First-principles data

formula, symmetry, system, functional, V/N [Å3/atom]
Ti₃Mo₃Al₂C₄, "P-3m1, no. 164", at 12 GPa, PBEsol, 11.6